When 12.5 cat% La-doped t-HfO2 (P42/nmc) with charge-compensating vacancies on 3.12% of the oxygen sites and dopants filling, one after another, neighboring cation layers normal to the polar-phase b axis (stress-free, Hf28La4O62 cell) is calculated with HSE06 on r2SCAN+rVV10 geometries (remark: not checked against measurements; the tetragonal cell is distorted, and is tetragonal only on average), the top of the occupied states relative to that of the polar Pca2_1 phase, anion-aligned is 0.00 eV and the lowest unoccupied level relative to that of the polar Pca21 phase, aligned at the anions is 0.49 eV. We ran RPBE//rev-vdW-DF2 on the reaction AlH2(acac)* → AlH(acac)* + H* on Al-terminated Ni2Al3(10-11) (acac: acetylacetonate) and found that its transition-state energy relative to the gas-phase reactant is -1.08 eV. When Ta_Al in sapphire (Al2O3) (charge +1, spin 1/2, about C1 symmetry, nucleus: Al with 6 O at 1.84 to 1.98 Å, 3.29 Å from the atom with the most spin) is calculated with HSE06 (remark: the isotropic part lacks core polarization), the ²⁷Al Fermi contact coupling A_iso is 22.3 MHz and the axial part b of the aluminum-27 hyperfine interaction (A∥ = A_iso + 2b) is 1.33 MHz. When Mn diffusion via vacancies in cubic W [Pm-3n, No. 223] (on W's site, paired with a vacancy of W) is calculated with r2SCAN (remark: not checked against measurements), the 3D migration barrier is 2.96 eV, the maximum saddle-point energy of the dopant-moving jumps, with the lowest dopant–vacancy pair as zero is 2.16 eV and the solute–vacancy binding energy (positive = attractive) is 0.03 eV. We ran r2SCAN+rVV10 on the ligand transfer F* + In(CH3)3 → CH3* + InF(CH3)2, which hands CH3 to a top Zr atom (originally bonded to 5 F and 3 O) on fluorinated m-ZrO2(-111), F areal density 18.0 × 10¹⁴ cm⁻² (1.33 nm² cell) (remark: the starting site has a lower form; the surface is metastable, as it has a lower form) and found that its zero-point energy contribution to the activation energy from the adsorbed state is 0.04 eV, its zero-point vibrational energy correction to the TS energy, with separated reactants as the zero of energy is 0.07 eV, its change in zero-point energy on adsorption, before reaction is 0.03 eV and its reaction ZPE change, ΔZPE_rxn (separated products minus separated reactants) is 0.01 eV. We ran CCSD(T)//ωB97X-D3(BJ) on gaseous IrCp(NH3) (name: ammine(cyclopentadienyl)iridium) (remark: not checked against measurements) and found that its VIE is 5.69 eV, its IE_ad is 5.67 eV, its adiabatic electron affinity (rearranged anion) is 0.35 eV and its vertical detachment energy of the rearranged anion is 0.90 eV. We ran HISS on a gallium dangling bond back-bonded to three As atoms with an Cl atom added, near the interface of Al2O3 on In0.5Ga0.5As(110) (1.1 Å into the In0.5Ga0.5As from interface 1, the upper (110) face of In0.5Ga0.5As against Al2O3) (remark: one site in one model; the site was built around H, so may be tight; a lower structure may be missing; the passivant also bonds to other atoms; not checked against measurements) and found that its passivation reaction energy relative to Cl2 molecules, with the Fermi level at In0.5Ga0.5As midgap (negative if exothermic) is -1.79 eV and its passivation reaction energy (negative if exothermic) from HCl, releasing 1/2 H2, Fermi level at mid-gap of In0.5Ga0.5As is -0.77 eV. We ran B2GP-PLYP-D3(BJ)//ωB97X-D3(BJ) on the gas-phase dissociation Mg(SiMe3)2 → Mg(SiMe3) + SiMe3 (remark: not checked against measurements) and found that its bond dissociation energy at 0 K is 2.24 eV. When an O atom (bonded to 2 Ga and 1 Zn; 3.11 Å from the defect) at an O vacancy (charge 0; the missing O was bonded to 2 Ga and 1 Zn; nearest metals Ga at 1.4 Å, Ga at 1.6 Å, Zn at 2.4 Å, Ga at 3.1 Å and Ga at 3.3 Å) in amorphous Ga-Zn mixed oxide with a molar Ga-to-Zn ratio of 2:1 is calculated with r2SCAN (remark: not checked against measurements; a learned potential made the glass; with the core hole its sign may differ), the initial-state O 1s core-level binding energy shift relative to the O average in the defect-free film is 0.30 eV and the change in the atom's initial-state O 1s binding energy on introducing the defect is 0.05 eV. When a Ga atom (bonded to 4 O; 2.87 Å from the defect) at interstitial H (charge -1; as H on metal; nearest metals Ga at 1.6 Å, Zn at 1.8 Å, Ga at 2.8 Å, Ga at 2.9 Å and Ga at 3.0 Å) in amorphous multicomponent oxide with In, Ga and Zn cations in a mole ratio of 1:4:1 is calculated with r2SCAN (remark: not checked against measurements; a learned potential made the glass; usually not the lowest form at this charge; without the cell's charged background, about 0.2 eV higher per unit of positive charge; with the core hole its sign may differ), the initial-state Ga 1s core-level binding energy shift relative to the Ga average in the defect-free film is 0.11 eV and the change in the atom's initial-state Ga 1s binding energy on introducing the defect is -0.34 eV. We ran DD-RSH-CAM on Ni_i in tetragonal ZnMgSe2 [P-4m2, No. 115] (an ordered alloy) (remark: a lower state may be missing; less sure for a partly filled d or f shell; this method missed its lab check) and found that its trap level E_t − E_v (+2/+1) is 1.80 eV and its trap depth E_c − E_t (+2/+1) is 1.95 eV. When the reaction SiH3CH3(g) → SiH3* + CH3* (dissociative adsorption; SiH3 goes to the Sn atom and CH3 to the Ge atom) at neighbouring atoms of two dimers in one row (bare Ge and bare Sn) on hydrogen-passivated (2×1) reconstruction of the germanium (001) surface, outside the reaction site (2.56 nm² cell) is calculated with HSE06-D3(BJ)//r2SCAN+rVV10 (remark: not checked against measurements), the E_ads before reaction (negative = bound) is -0.65 eV and the product energy referenced to the separated reactants is -1.64 eV. When a surface Ta atom (bonded to 5 N, and to Cl of the adsorbate; 0.7 Å below the adsorbate-free surface's top heavy atom; one of 2 alike) beside intact adsorbed TaCl5 on distorted form of the adsorbate-free c-TaN(100) surface (coverage 0.65 per nm²) is calculated with PBEsol ΔSCF on r2SCAN+rVV10 geometries (remark: its lab check passed, but had no case like this; the thin slab distorts; the surface is metastable, as it has a lower form; the slab is probably too thin, so it may be 0.4 eV off; its calibration, in a metal, may not carry over), the Ta 4f7/2 BE (vs. E_F, one-point calibration to experiment) is 23.91 eV. We ran r2SCAN+rVV10 on hexagonal WSe2 [P6_3/mmc, No. 194] (2H polytype, in shear on (0001) along [1-100], other stresses relaxed) and found that its W-Se bond length (most elongated bond of this type) under a shear strain of 5.2% is 2.534 angstrom, its W-Se bond length (most elongated bond of this type) under a shear strain of 6.1% is 2.533 angstrom, its W-Se bond length (most elongated bond of this type) under a shear strain of 7% is 2.533 angstrom and its W-Se bond length (most elongated bond of this type) under a shear strain of 10.5% is 2.531 angstrom. When an O atom (bonded to 4 In; 3.43 Å from the defect) at an O vacancy holding one H (charge -1; as H on metal; the missing O was bonded to 3 In; nearest metals In at 1.4 Å, In at 2.2 Å, In at 2.6 Å, In at 3.6 Å and Ga at 3.8 Å) in amorphous multicomponent oxide with In, Ga and Zn cations in a mole ratio of 4:1:1 is calculated with r2SCAN (remark: not checked against measurements; a learned potential made the glass; metals trap two of the electrons, and in HSE06 such forms are almost never as stable as charge +1; includes a lasting rearrangement of the glass; without the cell's charged background, about 0.2 eV higher per unit of positive charge; with the core hole its sign may differ), the initial-state O 1s core-level binding energy shift relative to the O average in the defect-free film is -0.02 eV and the change in the atom's initial-state O 1s binding energy on introducing the defect is 0.23 eV. When the gas-phase abstraction MoH2(EtCp)2 + H → MoH2(cyclo[C(CHCH3)CHCHCHCH])(EtCp) + H2 is calculated with ωB97X-D3(BJ), the bond length r(C–H) (reactant 1, reacting bond) is 1.10 angstrom, the Mayer's bond order for the reacting carbon-hydrogen bond in the first-listed reactant is 0.94, the Hirshfeld charge q_Mo in reactant 1 is 0.35 e and the q_Hirshfeld(C) at the reaction site in the first reactant is -0.07 e. We ran rev-vdW-DF2//r2SCAN+rVV10 on the etch step *HfF4 + *O + HF(g) + HF(g) → *HfF4-F + *O-H + HF(g) (HF splitting its H-F bond over HfF4 and O, with a second HF as the proton's relay) on fluorinated monoclinic HfO2(-111), with 18.3 F per nm² (at a site where one Hf atom starts bonded to O at 1.96, O at 1.98, O at 2.22, F at 2.01, F at 2.05, F at 2.14, F at 2.34 Å, 1.31 nm² cell) (remark: not checked against measurements; the surface is metastable, as it has a lower form) and found that its E_ads of both molecules together before reaction (negative if bound) is -1.07 eV and its net reaction energy including product desorption, relative to the separated reactants is 0.70 eV. When a Ge dangling bond backed by two Si and one Ge near the interface of SiO2 on relaxed Si0.25Ge0.75(001) (0.9 Å into the Si0.25Ge0.75 from interface 1, total charge 0, reaction: Ge-H + H′2 → Ge-H′ + HH′) is calculated with HISS + transition-state theory with a kT/h prefactor (remark: one path at one site in one model; the same calculation in HSE06 missed its lab check), the log₁₀ of the forward reaction rate (s⁻¹) including zero-point energy at 125 °C is -27.5 and the log₁₀ of the forward reaction rate (s⁻¹) including zero-point energy at 400 °C is -10.7. When rhombohedrally stacked bilayer WSi2N4 (AbBcBbA–BcCaCcB) (under a vertical pressure of 2 GPa, sites lettered from the bottom, anions in capitals) is calculated with optB86b-vdW (remark: not checked against measurements), the interlayer separation measured between the facing planes of atoms is 2.827 angstrom, the dipole potential step (upper vacuum relative to lower vacuum) is 206.3 mV, the ω_shear (rigid layers) is 18.9 cm-1, the out-of-plane rigid-layer mode frequency is 36.0 cm-1 and the atom-averaged electrostatic potential of the upper layer minus that of the lower layer is 201.3 mV. When an orthorhombic (Pca2_1) ZrO2(001) ferroelectric capacitor with W(110) electrodes at zero bias (8 cation planes thick, bcc W strained to fit the film, abrupt single-domain model, polarization counted from cubic fluorite, with 1/2 O removed and 1/2 F added for each outermost cation at its top interface, at the bottom electrode) is calculated with TASK on r2SCAN+rVV10 geometries (remark: the same calculation in r2SCAN+rVV10 missed its lab check; includes any change in the interface's bonding), the ferroelectric modulation of the electron barrier height (polarisation away from minus towards the electrode) is -0.37 eV. When the gas-phase ligand exchange Al(CH3)2Cl + SiH(CH3)3 → AlH(CH3)2 + SiCl(CH3)3 is calculated with r2SCAN-D4//ωB97X-D3(BJ) (remark: not checked against measurements), the molar reaction enthalpy Δ_rH at T = 298 K is 60.0 kJ mol⁻¹. When H interstitial near the Al2O3–Ge(001) interface (0.2 Å into the Ge from interface 1, the upper (001) face of Ge against Al2O3, bonded to 1 O at charge +1, bonded to 1 Ge at charge -1) is calculated with HSE06 (remark: one site in one model; a metastable level; not converged with the cell's size; this method missed its lab check), the defect level for the vertical transition from charge 0 to -1, measured from the germanium valence band edge is 0.28 eV, the energy gained by relaxing the defect in charge state -1 from the geometry of charge state 0 is 0.23 eV and the configuration-coordinate difference ΔQ between the 0 and -1 charge states is 3.5 amu^½ Å. When the band of the Si-O stretch of O bonded to Hf and Si (mixed with the Hf-O stretch of O bonded to Hf and Si; one mode per cell) at the reacting site before the step O-HfCl3* + Me2NNH2 → O-HfCl2(NHNMe2)* + HCl (earlier: HfCl4 binds at O-H and loses Cl as HCl) on (101) surface of α-cristobalite SiO2 with 4.9 Q³ silanols/nm² (1.6 nm² cell) is calculated with r2SCAN+rVV10, the mean bond length ⟨r⟩ of the stretching bonds is 1.620 angstrom, the Cartesian IFC between the bonded atoms in the bond direction is 23.5 eV/Å² and the participation of the named motion in the band is 53 %. When the formation of W(GeH2F)F5 from WF6 and GeH2 via gas-phase insertion is calculated with CCSD(T)//ωB97X-D3(BJ) (ωB97X-V for some structures) (remark: the same calculation in ωB97M-V missed its lab check on activation energies; its basis overbinds saddles with such heavy atoms, so the barrier is probably too low), the H(TS) − ΣH(isolated starting reactants) at 298 K for step 2 of 2 on the singlet path is -56.2 kJ mol⁻¹.